## ScCoIn [Cmcm, no. 63]
r²SCAN results
enthalpy of formation: -0.34 eV per atom

## PdAl5 [I4/mcm, no. 140]
r²SCAN results
enthalpy of formation: -0.31 eV per atom

## Ag5HgSbO6 [P-31c, no. 163]
r²SCAN results
enthalpy of formation: -0.60 eV per atom

## HfGa2 [I41/amd, no. 141]
r²SCAN results
enthalpy of formation: -0.50 eV per atom

## Li3Ce2HfS6 [C2/m]
r²SCAN results
enthalpy of formation: -1.90 eV per atom

## MgGa2VO6 [P1, no. 1]
r²SCAN+U results
enthalpy of formation: -2.41 eV per atom

## TlSc2F7 [Cmmm, no. 65]
r²SCAN results
enthalpy of formation: -3.82 eV per atom

## SrMg2AuGa [I4mm, no. 107]
r²SCAN results
enthalpy of formation: -0.51 eV per atom

## RbHgGeSe3 [C2/m, no. 12]
r²SCAN+rVV10 results
enthalpy of formation: -0.61 eV per atom

## C13H9BF2N2O [Cc, no. 9]
r²SCAN+rVV10 results
enthalpy of formation: -0.34 eV per atom

## Heusler CeAg2In
r²SCAN results
enthalpy of formation: -0.36 eV per atom

## SrEuNbVO6 [P1, no. 1]
r²SCAN+U results
enthalpy of formation: -3.17 eV per atom

## TaTeBr9 [P21/m]
r²SCAN+rVV10 results
enthalpy of formation: -0.75 eV per atom

## YHf2ZrN4 [Imma, no. 74]
r²SCAN results
enthalpy of formation: -1.93 eV per atom

## TlCoSbCl6 [P312, no. 149]
r²SCAN+U+rVV10 results
enthalpy of formation: -1.01 eV per atom

## Ca6AuIn3 [P21/m, no. 11]
r²SCAN results
enthalpy of formation: -0.54 eV per atom